DFT results

Hf2Cu2AlSiAs2 (P-4m2) / DFT (PBEsol) / elastic constant C33 179.9 GPa / elastic constant C44 84.00 GPa / Poisson's ratio (Hill average) 0.257 / longitudinal speed of sound in a polycrystal 5.133 km/s / transverse speed of sound in a polycrystal 2.937 km/s / elastic Debye temperature 387.9 K
hexagonal close-packed lanthanum / DFT (PBEsol) / elastic constant C33 50.86 GPa / elastic constant C44 8.63 GPa / Poisson's ratio (Hill average) 0.291 / longitudinal speed of sound in a polycrystal 2.557 km/s / transverse speed of sound in a polycrystal 1.388 km/s / elastic Debye temperature 141.7 K [lab value: La (double hcp (α), P63/mmc): Debye temperature = 142 K (0 K); La (hexagonal, P63/mmc): longitudinal speed of sound = 2770 m/s (293 K); La (α, P63/mmc): transverse speed of sound = 1540 m/s; La (α, dhcp, P63/mmc): Poisson's ratio = 0.28]
ZrAgGa (#189) / DFT (PBEsol) / elastic constant C33 164.2 GPa / elastic constant C44 68.17 GPa / Poisson's ratio (Hill average) 0.328 / longitudinal speed of sound in a polycrystal 4.804 km/s / transverse speed of sound in a polycrystal 2.429 km/s / elastic Debye temperature 308.9 K
LaYNi4Ga2 (P-6m2) / DFT (PBEsol) / elastic constant C33 111.3 GPa / elastic constant C44 26.22 GPa / Poisson's ratio (Hill average) 0.324 / longitudinal speed of sound in a polycrystal 4.419 km/s / transverse speed of sound in a polycrystal 2.256 km/s / elastic Debye temperature 294.1 K
ZnHfF6 (#163) / DFT (PBEsol) / elastic constant C33 84.18 GPa / elastic constant C44 38.35 GPa / Poisson's ratio (Hill average) 0.101 / longitudinal speed of sound in a polycrystal 3.359 km/s / transverse speed of sound in a polycrystal 2.238 km/s / elastic Debye temperature 302.7 K
PbNb2S6 (#162) / DFT (PBEsol) / elastic constant C33 41.70 GPa / elastic constant C44 16.76 GPa / Poisson's ratio (Hill average) 0.357 / longitudinal speed of sound in a polycrystal 3.676 km/s / transverse speed of sound in a polycrystal 1.735 km/s / elastic Debye temperature 204.6 K
Ba2NiAg3Si2 (#156) / DFT (r2SCAN) / elastic constant C33 87.96 GPa / elastic constant C44 13.66 GPa / Poisson's ratio (Hill average) 0.328 / longitudinal speed of sound in a polycrystal 3.733 km/s / transverse speed of sound in a polycrystal 1.890 km/s / elastic Debye temperature 219.1 K
NbVInC (#164) / DFT (r2SCAN) / elastic constant C33 275.8 GPa / elastic constant C44 107.8 GPa / Poisson's ratio (Hill average) 0.238 / longitudinal speed of sound in a polycrystal 6.172 km/s / transverse speed of sound in a polycrystal 3.620 km/s / elastic Debye temperature 488.4 K
Rh5InAl4 (P4/mmm) / DFT (r2SCAN) / elastic constant C33 292.4 GPa / elastic constant C44 104.5 GPa / Poisson's ratio (Hill average) 0.284 / longitudinal speed of sound in a polycrystal 6.163 km/s / transverse speed of sound in a polycrystal 3.382 km/s / elastic Debye temperature 467.2 K
CaCdPH (R-3m) / DFT (r2SCAN) / elastic constant C33 82.99 GPa / elastic constant C44 40.14 GPa / Poisson's ratio (Hill average) 0.218 / longitudinal speed of sound in a polycrystal 5.143 km/s / transverse speed of sound in a polycrystal 3.088 km/s / elastic Debye temperature 381.6 K
Ti4MoGa (#124) / DFT (r2SCAN) / elastic constant C33 208.1 GPa / elastic constant C44 48.55 GPa / Poisson's ratio (Hill average) 0.374 / longitudinal speed of sound in a polycrystal 5.508 km/s / transverse speed of sound in a polycrystal 2.468 km/s / elastic Debye temperature 322.9 K
Ru8Cu (#139) / DFT (r2SCAN) / elastic constant C33 477.2 GPa / elastic constant C44 223.3 GPa / Poisson's ratio (Hill average) 0.259 / longitudinal speed of sound in a polycrystal 6.644 km/s / transverse speed of sound in a polycrystal 3.791 km/s / elastic Debye temperature 528.1 K
ZrPd5Zn (#123) / DFT (r2SCAN) (remark: doubtful) / elastic constant C33 195.9 GPa
Y6CuAuAl4 (#139), with the lattice vectors of Sc6CuAuAl4 / DFT (r2SCAN) / elastic constant C33 162.6 GPa / elastic constant C44 93.19 GPa / Poisson's ratio (Hill average) 0.338 / longitudinal speed of sound in a polycrystal 5.648 km/s / transverse speed of sound in a polycrystal 2.793 km/s / elastic Debye temperature 350.1 K
KMg4Bi3 (#123) / DFT (PBEsol) / elastic constant C33 36.83 GPa / elastic constant C44 2.72 GPa / Poisson's ratio (Hill average) 0.337
BaRu2SbP (#107) / DFT (PBEsol) / elastic constant C33 70.91 GPa / elastic constant C44 39.87 GPa / Poisson's ratio (Hill average) 0.276 / longitudinal speed of sound in a polycrystal 4.210 km/s / transverse speed of sound in a polycrystal 2.343 km/s / elastic Debye temperature 279.1 K
Fr2NiH4 (#139), with the lattice vectors of Fr2PtH4 / DFT (r2SCAN) / elastic constant C33 23.23 GPa / elastic constant C44 4.55 GPa / Poisson's ratio (Hill average) 0.300 / longitudinal speed of sound in a polycrystal 1.856 km/s / transverse speed of sound in a polycrystal 0.992 km/s / elastic Debye temperature 112.0 K
CsLiGeF6 (#149) / PBEsol+D3 / elastic constant C33 59.75 GPa / elastic constant C44 15.54 GPa / Poisson's ratio (Hill average) 0.331 / longitudinal speed of sound in a polycrystal 3.698 km/s / transverse speed of sound in a polycrystal 1.860 km/s / elastic Debye temperature 246.1 K
TaW2Mo3 (#139) / DFT (PBEsol) / elastic constant C33 495.8 GPa / elastic constant C44 113.4 GPa / Poisson's ratio (Hill average) 0.299 / longitudinal speed of sound in a polycrystal 5.589 km/s / transverse speed of sound in a polycrystal 2.992 km/s / elastic Debye temperature 396.8 K
Na2TiF6 (P-31m), on the lattice of Ag2TiF6 / DFT (PBEsol) / elastic constant C33 55.35 GPa / elastic constant C44 16.08 GPa / Poisson's ratio (Hill average) 0.228 / longitudinal speed of sound in a polycrystal 4.079 km/s / transverse speed of sound in a polycrystal 2.422 km/s / elastic Debye temperature 329.4 K
LaCu4Sn2 (#140) / DFT (PBEsol) / elastic constant C33 236.5 GPa / elastic constant C44 38.39 GPa / Poisson's ratio (Hill average) 0.328 / longitudinal speed of sound in a polycrystal 4.335 km/s / transverse speed of sound in a polycrystal 2.195 km/s / elastic Debye temperature 280.7 K
Mo3Si2 (P4/mbm) / DFT (r2SCAN) / elastic constant C33 325.7 GPa / elastic constant C44 158.3 GPa / Poisson's ratio (Hill average) 0.320 / longitudinal speed of sound in a polycrystal 6.835 km/s / transverse speed of sound in a polycrystal 3.514 km/s / elastic Debye temperature 483.6 K
Ca2MgGeN (#123) / SOGGA (remark: doubtful) / elastic constant C33 139.2 GPa
La2PdPtGa4Al8 (#139) / hybrid DFT (HSE06) / elastic constant C33 164.2 GPa / elastic constant C44 58.50 GPa / Poisson's ratio (Hill average) 0.269 / longitudinal speed of sound in a polycrystal 5.341 km/s / transverse speed of sound in a polycrystal 3.002 km/s / elastic Debye temperature 373.3 K
ZrTiNi2Si2 (#160) / hybrid DFT (HSE06) / elastic constant C33 298.0 GPa / elastic constant C44 94.04 GPa / Poisson's ratio (Hill average) 0.255 / longitudinal speed of sound in a polycrystal 7.184 km/s / transverse speed of sound in a polycrystal 4.120 km/s / elastic Debye temperature 552.1 K
Ti4Ni3 (#191) / DFT (PBEsol) / elastic constant C33 279.5 GPa / elastic constant C44 59.63 GPa / Poisson's ratio (Hill average) 0.285 / longitudinal speed of sound in a polycrystal 6.563 km/s / transverse speed of sound in a polycrystal 3.598 km/s / elastic Debye temperature 504.2 K
W3Ir2Ni (P4/mmm) / hybrid DFT (HSE06) / elastic constant C33 526.8 GPa / elastic constant C44 215.1 GPa / Poisson's ratio (Hill average) 0.274 / longitudinal speed of sound in a polycrystal 5.459 km/s / transverse speed of sound in a polycrystal 3.046 km/s / elastic Debye temperature 417.0 K
copper(I) perrhenate (#110) / DFT (PBEsol) / elastic constant C33 65.56 GPa / elastic constant C44 13.94 GPa / Poisson's ratio (Hill average) 0.379 / longitudinal speed of sound in a polycrystal 3.200 km/s / transverse speed of sound in a polycrystal 1.415 km/s / elastic Debye temperature 193.5 K
Ti2SiPTe2 (#115) / HSE06+D3(BJ) / elastic constant C33 78.35 GPa / elastic constant C44 44.65 GPa / Poisson's ratio (Hill average) 0.199
Ta2Mn4GeSi (#123), with the lattice vectors of V2Mn4GeSi / hybrid DFT (HSE06) / elastic constant C33 695.2 GPa / elastic constant C44 96.89 GPa / Poisson's ratio (Hill average) 0.333 / longitudinal speed of sound in a polycrystal 6.913 km/s / transverse speed of sound in a polycrystal 3.459 km/s / elastic Debye temperature 515.5 K
trigonal lithium hexafluorozirconate / DFT (r2SCAN) / elastic constant C33 126.5 GPa / elastic constant C44 52.68 GPa / Poisson's ratio (Hill average) 0.240 / longitudinal speed of sound in a polycrystal 5.730 km/s / transverse speed of sound in a polycrystal 3.349 km/s / elastic Debye temperature 497.9 K
BaRuAs (#129) / r²SCAN+D3(BJ) / elastic constant C33 33.52 GPa / elastic constant C44 5.88 GPa / Poisson's ratio (Hill average) 0.262 / longitudinal speed of sound in a polycrystal 3.140 km/s / transverse speed of sound in a polycrystal 1.782 km/s / elastic Debye temperature 193.4 K